According to r2SCAN-L, the magnesium lutetium carbide MgLu3C (Pm-3m, no. 221) (on the lattice of MgY3C) has a density of states within about 0.2 eV of the Fermi level of 0.908 states/eV per atom.
At the r²SCAN level, Sr2Li2CoO2S2 (I4/mmm, no. 139) (+1.5% uniaxial strain along [001], other dimensions held) shows a magnetic moment of 0.3 μB/atom.